First-principles data

HSE06 on r2SCAN geometries predicts that bulk GaAs (F-43m) in which 3.12% of the gallium sites are occupied by silicon (impurity density 6.9×10²⁰ cm⁻³) (neutral dopants in a periodic supercell, undoped r2SCAN lattice parameters, without SOC) (remark: not checked against measurements; the sampled k-points may miss some valleys) has a Fermi energy measured from the bottom of the conduction band in the dopant-free host with as many added electrons and a uniform neutralizing background of 0.732 eV. scalar-relativistic r2SCAN predicts that a single gas-phase pair of neutral Sr and Bi atoms (zero of energy at infinitely separated atoms, lowest electronic state obtained) (remark: not checked against measurements; lacks spin-orbit coupling, which matters here) has an interaction potential at an internuclear distance of 1.8 Å of 15.24 eV, an interaction potential at an internuclear distance of 2 Å of 7.076 eV, an interaction potential at an internuclear distance of 2.2 Å of 2.863 eV, an interaction potential at an internuclear distance of 2.4 Å of 0.802 eV, an interaction potential at an internuclear distance of 2.6 Å of -0.318 eV and an interaction potential at an internuclear distance of 2.8 Å of -0.922 eV. CCSD(T)//ωB97X-D3(BJ) gives the homogeneous gas reaction in which Al(CH3)2Cl and Al(C2H5)3 swap ligands to yield Al(C2H5)(CH3)Cl and Al(C2H5)2(CH3) (remark: not checked against measurements) a 298 K reaction enthalpy of -0.7 kJ/mol. PBE0-D3(BJ)//ωB97X-D3(BJ) predicts that the gas-phase dissociative electron attachment e⁻ + Sn(dmamp)2 → Sn(dmamp)⁻ (rearranged) + dmamp (dmamp: 1-dimethylamino-2-methyl-2-propoxo) (remark: not checked against measurements) has a thermodynamic energy threshold E_thr at 0 K of 3.25 eV. optB88-vdW//r2SCAN+rVV10 predicts that the reaction Mo(NtBu)2(NMe2)2 → Mo(NtBu)2(NMe2)* + NMe2* (Mo(NtBu)2(NMe2)2 = bis(tert-butylimido)bis(dimethylamido)molybdenum) at a full inhibitor layer of trimethoxy(propyl)silane (bound by Si(nPr)(OMe)3 → SiC5H13O2* + CH2O* + ½ H2; 2.0 per nm²) on bare tungsten(110) (1.48 nm² supercell) (remark: not checked against measurements; the inhibitors move aside, over an unknown barrier) has a transition-state energy referenced to the reactants at infinite separation of 2.35 eV, an activation barrier from the adsorbed state of 3.52 eV and a shift of the transition-state energy by the inhibitor, inhibited less uninhibited surface, each at its best site of 7.15 eV. r2SCAN+rVV10 predicts that tetragonal (P42/nmc) ZrO2 with Y on 6.25% of the cation sites and compensating vacancies on 1.56% of the O sites (clamped to the polar phase's (111) plane at +2% biaxial strain, in its own lowest orientation, one quasi-random Zr30Y2O63 cell) (remark: the tetragonal cell is distorted, and is tetragonal only on average) has an effective coordination number of Y of 7.6, a mean Y bond length of 2.327 angstrom, an effective coordination number of Zr of 6.4, a mean Zr bond length of 2.148 angstrom, an effective coordination number of O of 3.3 and a mean O bond length of 2.157 angstrom. ωB97M-V/SMD//B3LYP-D4 with 12 explicit outer waters plus a DLPNO-CCSD(T) correction found without them gives the loss of H⁺ from the neutral complex [MoO2(H2PO4)(OH)(H2O)2] to give [MoO2(HPO4)(OH)(H2O)2]⁻ in water (ligand, in any protonation state: phosphate) (remark: the same calculation in ωB97M-V/SMD missed its lab check; the method's mean absolute error on like measurements is 1.9 log units) a −log Ka at 25 °C of 2.1. r2SCAN+rVV10 predicts that polar orthorhombic (Pca21) Hf0.5Zr0.5O2 with Ge on 6.25% of the cation sites (film orientation (111), biaxial strain +2%, alloy model: one Hf15Zr15Ge2O64 SQS, domain state: single, tensor axes: 1 = long axis, 3 = P direction from the fluorite reference) (remark: not checked against measurements) has a piezoelectric coefficient e31 of -3.59 C/m2, a piezoelectric coefficient e32 of -2.26 C/m2, a piezoelectric coefficient e15 of -0.63 C/m2 and a piezoelectric coefficient e24 of 0.75 C/m2. r2SCAN+rVV10//rev-vdW-DF2 predicts that *CH2CH → *C2H2 + *H on the Ni/Si-terminated NiSi(111) facet (remark: the same calculation in rev-vdW-DF2 missed its lab check) has a barrier height from the adsorbed reactant to the transition state of 1.38 eV. HSE06 on r2SCAN geometries gives an In atom (bonded to 6 O at 2.12 to 2.22 Å) in amorphous InGaZnO4 of low density (5.53 g/cm³) (defect-free, quenched sample 6) (remark: such values missed their lab check, which had only other elements; a learned potential made the glass) a nuclear quadrupole interaction constant C_Q(¹¹⁵In) of 150 MHz. HSE06//r2SCAN+rVV10 predicts that the removal of one surface atom as AlBr3(g) on formerly bare AlN(10-10) after exchanging 2.2 N per nm² for Br at 3 Br per N (0.93 nm² surface cell) (remark: not checked against measurements; an upper bound) has an energy cost of removal at the easiest site found, with any ligands abstracted from the surface of 4.12 eV. HSE06 on r2SCAN geometries predicts that a Zn atom (bonded to 4 O; 2.90 Å from the defect) at interstitial H (charge +1; as a hydroxyl; nearest metals Zn at 2.3 Å, Zn at 2.4 Å, Zn at 2.8 Å, In at 2.9 Å and Zn at 2.9 Å) in non-crystalline In–Ga–Zn oxide with [In]:[Ga]:[Zn] = 4:2:3 (remark: such values missed their lab check; a learned potential made the glass) has a C_Q(⁶⁷Zn) of -11.3 MHz.